Calculated properties

Mg₃Ni₇B₂ in R3̄m, No. 166
functional: r²SCAN
magnetization M: 0.00 Bohr magnetons per atom

BiScGeTe₄ in C2/m, No. 12
functional: r²SCAN+rVV10
cell volume per atom: 32.1 A^3/atom